Computed values

rev-vdW-DF2 gives the band of the scissor of NH2 bonded to Si (3 modes per cell) at the reacting site before the step N-H* + Hf(NEtMe)4 → N-Hf(NEtMe)3* + HNEtMe on (101) surface of α-cristobalite SiO2 with 4.9 NH2 groups per nm² (in-plane cell area of 1.6 nm²) (remark: not checked against measurements; one of several forms of this termination) an infrared intensity (per cell, field normal to the surface) of 75 km/mol.
rev-vdW-DF2 predicts that the band of the antisymmetric Si-Cl stretch of Cl bonded to Si (one mode per cell) at the reacting site after the step SiH2Cl2(g) → SiHCl2* + H* (at the two atoms of one dimer (bare Si and bare C)) on clean Si(001)-2×1 (2.4 nm² cell) (remark: not checked against measurements; the product may have lower forms) has an infrared intensity (per cell, field normal to the surface) of 0.0 km/mol.